DFT results

Calculations on TlF (F-43m, cubic) with DFT-PBE yield an average high-frequency dielectric constant of 3.112, a long-wavelength refractive index n∞ averaged over polarisation directions of 1.764 and an extraordinary minus ordinary refractive index of 0.000. Experiment gives TlF (Pbcm) a refractive index of 2.055 (at 589 nm).

Calculations on a sheet of PdNb2Se6 with DFT-r2SCAN yield a work function Φ of 5.3 eV.

With DFT-PBEsol, we obtain for AuCuSn2 (P-6m2, hexagonal) (-3% [1-100] uniaxial strain, lateral dimensions fixed) a DOS within ~0.2 eV of EF of 0.338 states/eV per atom, an E(ε) − E(0) of 8.467 meV/atom and a longitudinal stress in uniaxial tension (+) or compression (−) of -4.226 GPa.

Calculations on ordered Ge1.5Si1.5N4 (R3, rhombohedral) (under biaxial strain of -3.6% in the (0001) plane, other dimensions fixed) with DFT-PBEsol yield a mean in-plane stress σ∥ (positive = tensile) of -22.68 GPa.

With DFT-PBEsol, we obtain for LiNb2AgO6 (R32, rhombohedral) a hole effective mass (harmonic mean over directions) of 1.810 m_0.

With DFT-PBEsol, we obtain for B20 CoGe (remark: without LO-TO splitting) a top zone-centre optical mode of 300 1/cm.

Calculations on rock-salt TaC (Fm-3m) with LAK yield a Fermi-level density of states of 0.302 states/eV per atom and an average Fermi velocity of 10.50 10⁵ m/s.

With DFT-PBEsol, we obtain for In2YAl3N6 (Cm, monoclinic) (+1% biaxial strain parallel to (001)) (remark: doubtful) a hole effective mass (harmonic mean over directions) of 1.401 m_0.